Computed values

Calculations on intermetallic YScRuIn (P4mm) with r²SCAN yield an energy of formation of -0.58 eV/atom.

With HSE06, we obtain for TlGdTe2 (R-3m) a calculated least direct gap of 0.99 eV and a calculated band gap with spin-orbit coupling of 0.88 eV.

With r2SCAN+rVV10, we obtain for In(IO$_{3}$)$_{2}$(OH)·H$_{2}$O (P-1) an elastic constant (C11) of 73.5 GPa, an elastic constant (C12) of 17.7 GPa, an elastic constant (C13) of 17.5 GPa, an elastic constant (C22) of 60.1 GPa, an elastic constant (C23) of 23.1 GPa and an elastic constant (C33) of 96.0 GPa.

Calculations on ZrSe$_{2}$O$_{8}$ (Pnma) with r²SCAN yield a field gradient Vzz (Zr) of 4.26 ×10²¹ V/m², a field gradient's asymmetry (Zr) of 0.96, a quadrupole coupling size (Zr) of 18.1 MHz and a highest NQR line (Zr) of 4.82 MHz.

With r²SCAN, we obtain for intermetallic Ir$_{2}$ZnAl$_{8}$ (C2/m) (remark: metallic, and in good metals electrons carry most of the heat) a bulk over shear modulus of 1.85, a longitudinal sound speed of 5.95 km/s, a transverse sound speed of 3.33 km/s, a mean sound speed of 3.71 km/s, a Debye temperature of 444 K and a minimum lattice thermal conductivity of 1.1 W/(m K).

With r²SCAN, we obtain for intermetallic Ca$_{3}$Ni$_{2}$Ga$_{2}$ (Pbcm) a states at the Fermi level per eV per atom of its element (Ca 3d) of 0.29, a states at the Fermi level per eV per atom of its element (Ni 3d) of 0.45, a states at the Fermi level per eV per atom of its element (Ga 4s) of 0.019 and a states at the Fermi level per eV per atom of its element (Ga 4p) of 0.77.

Calculations on the terbium copper antimonide Tb$_{3}$Cu$_{3}$Sb$_{4}$ (I-43d) with HSE06 (remark: 4f levels left out) yield a calculated band gap of 0.58 eV.

With r²SCAN, we obtain for DyRe2 (P63/mmc) a plasma frequency of 4.00 eV, a rms Fermi velocity of 4.00 ×10⁵ m/s, a resistivity times mean free path of 13.5 ×10⁻¹⁶ Ω m², a lowest plasma frequency of 3.85 eV, a highest plasma frequency of 4.29 eV and a resistivity times mean free path along best axis of 11.3 ×10⁻¹⁶ Ω m².

With r²SCAN, we obtain for Pt9ZnAl2 (P4/mmm) an interband ε2 (3 eV) of 14 and an interband ε2 (5 eV) of 6.0.

With r2SCAN+rVV10, we obtain for RbTlS2 (I4/mcm) a mean electron mass of 0.40 m_e.

With r²SCAN, we obtain for HfPd4Zn2Ga (P4/mmm) an electrons per atom (filled shells, Ga 4s) of 1.2, a band centre from the Fermi level (filled shells, Ga 4s) of -7.49 eV, an electrons per atom (filled shells, Ga 4p) of 2.6 and a band centre from the Fermi level (filled shells, Ga 4p) of -3.82 eV.

Calculations on the strontium calcium iridium oxide Sr$_{2}$CaIrO$_{6}$ (Fm-3m) with r²SCAN yield a quadrupole coupling size (Ca) of 0.133 MHz, a highest NQR line (Ca) of 0.029 MHz, a field gradient Vzz (O) of 5.65 ×10²¹ V/m², a field gradient's asymmetry (O) of 0.05, a quadrupole coupling size (O) of 3.50 MHz and a highest NQR line (O) of 1.05 MHz.

Calculations on Sc$_{2}$Br$_{2}$Cl (C2/m) with r2SCAN+rVV10 yield a mean Bader basin volume (Sc) of 15.8 Å³, a mean Bader basin volume (Br) of 36.0 Å³ and a mean Bader basin volume (Cl) of 28.7 Å³.

With r2SCAN+rVV10, we obtain for As$_{2}$Se$_{2}$S (C2/m) an electron mass (along b) of 0.12 m_e, an electron mass (normal to the ab plane) of 0.18 m_e and an electron mass (along a) of 2.7 m_e.

Calculations on CdTeO$_{4}$ (P2/c) with r²SCAN yield a mean electron mass of 0.27 m_e.

With r²SCAN, we obtain for the vanadium sulfide V$_{2}$S$_{3}$ (P2$_{1}$/m) a mean Bader charge (V) of 1.49 e and a mean Bader charge (S) of -0.99 e.